DFT results

## Cu₂InSe₃ (space group Cc)
r2SCAN results
intraband plasma frequency: 2.65 eV
rms Fermi velocity ⟨v_F²⟩^(1/2): 3.60 ×10⁵ m/s
resistivity–mean free path product (ρλ): 27.1 ×10⁻¹⁶ Ω m²
ħω_p,min: 2.32 eV
ωp,max: 3.06 eV
product of resistivity and electron mean free path along the most favourable axis: 20.4 ×10⁻¹⁶ Ω m²

## CsAm₂Cl₈ (space group C2/m)
r²SCAN+rVV10 results
magnetic moment: 1.00 μB/atom